Simulation summary

formula; space group; method; result; experimental value
CuHfSi; Pnma; r2SCAN; "density 9.98 g/cm3; energy above the convex hull of competing phases -37 meV/atom; cohesive energy per atom 5.61 eV/atom; D(E_F) 0.39 per eV per atom"; -
AgKSb; P4/nmm; r2SCAN; "density 4.91 g/cm3; energy above the convex hull of competing phases 98 meV/atom; cohesive energy per atom 2.38 eV/atom; D(E_F) 0.66 per eV per atom"; -
Pb2ZrTiO6; Cm; r2SCAN+rVV10; "density 7.92 g/cm3; energy above the convex hull of competing phases 26 meV/atom; cohesive energy per atom 6.09 eV/atom"; -
CuLuPbS3; Cmcm; r2SCAN; "density 7.15 g/cm3; energy above the convex hull of competing phases -12 meV/atom; cohesive energy per atom 4.59 eV/atom"; CuLuPbS3 (phase not stated): density = 7.124 g/cm³ (orthorhombic, calculated from X-ray cell)
LaMg2P2; P-3m1; r2SCAN+rVV10; "density 3.74 g/cm3; energy above the convex hull of competing phases -19 meV/atom; cohesive energy per atom 4.14 eV/atom; D(E_F) 0.32 per eV per atom"; -
Nb4Re3Sn; Im-3m; r2SCAN; "density 12.86 g/cm3; energy above the convex hull of competing phases 248 meV/atom; cohesive energy per atom 6.51 eV/atom; D(E_F) 0.76 per eV per atom"; -
N3VZn2; Cmc21; r2SCAN+rVV10; "density 5.45 g/cm3; energy above the convex hull of competing phases -113 meV/atom; cohesive energy per atom 4.42 eV/atom"; -
SrPt4Ge12; Im-3; r2SCAN; "density 8.83 g/cm3; energy above the convex hull of competing phases 21 meV/atom; cohesive energy per atom 4.53 eV/atom; D(E_F) 0.49 per eV per atom"; -
In2MgTe4; P-42m; rev-vdW-DF2; "density 5.10 g/cm3; energy above the convex hull of competing phases -12 meV/atom"; In2MgTe4 (β-Cu2HgI4 type, I-42m): density = 5.39 g/cm³
Ru2Ta4VW; I4/mmm; r2SCAN+rVV10; "density 15.27 g/cm3; cohesive energy per atom 7.84 eV/atom; D(E_F) 0.53 per eV per atom"; -
Ac3As; P-6m2; r2SCAN; "density 7.54 g/cm3; energy above the convex hull of competing phases 214 meV/atom; cohesive energy per atom 4.05 eV/atom; D(E_F) 0.68 per eV per atom"; -
BaHg2Tl7; P4/mmm; r2SCAN+rVV10; "density 11.19 g/cm3; energy above the convex hull of competing phases 43 meV/atom; cohesive energy per atom 2.18 eV/atom; D(E_F) 0.41 per eV per atom"; -
HgCrO4; Pmn21; r2SCAN+rVV10; "density 6.26 g/cm3; energy above the convex hull of competing phases 14 meV/atom; cohesive energy per atom 3.99 eV/atom"; HgCrO4 (monoclinic): density = 6.06 g/cm³ (298 K)
AlF7Hg3O; P3m1; r2SCAN+D4; "density 7.12 g/cm3; energy above the convex hull of competing phases 129 meV/atom"; -
ClISi; C2/m; r2SCAN+rVV10; "density 3.24 g/cm3; energy above the convex hull of competing phases 66 meV/atom; cohesive energy per atom 3.26 eV/atom"; -
zinc-blende MgS; -; r2SCAN; "density 2.07 g/cm3; energy above the convex hull of competing phases 29 meV/atom; cohesive energy per atom 3.97 eV/atom"; "MgS (Fm-3m): cohesive energy = 4 eV per atom (from formation heats); MgS (cubic, Fm-3m): density = 2.68 g/cm³ (298 K)"
HgKSb; P63/mmc; r2SCAN; "density 5.78 g/cm3; cohesive energy per atom 1.75 eV/atom; D(E_F) 0.032 per eV per atom"; -
Li3VO4; I-42m; r2SCAN; "density 2.69 g/cm3; energy above the convex hull of competing phases 17 meV/atom; cohesive energy per atom 5.13 eV/atom"; -
NaGaGeO4; I-4; r2SCAN; "density 3.82 g/cm3; energy above the convex hull of competing phases 13 meV/atom; cohesive energy per atom 4.71 eV/atom"; -
Ba3F12Li4Sr; Im-3m; PBEsol; density 5.20 g/cm3; -
As2Ga2K2O7; P-31c; r2SCAN+rVV10; "density 3.76 g/cm3; energy above the convex hull of competing phases 78 meV/atom; cohesive energy per atom 4.41 eV/atom"; -
Zr2B2S; P63/mmc; r2SCAN+rVV10; "density 6.00 g/cm3; energy above the convex hull of competing phases 29 meV/atom; cohesive energy per atom 6.91 eV/atom; D(E_F) 0.13 per eV per atom"; -
Zr3SiO8; I-42m; r2SCAN; "density 5.54 g/cm3; energy above the convex hull of competing phases 47 meV/atom"; -
CaNi2Si; Pnma; r2SCAN; "density 5.06 g/cm3; energy above the convex hull of competing phases 74 meV/atom; cohesive energy per atom 4.49 eV/atom; D(E_F) 0.49 per eV per atom"; -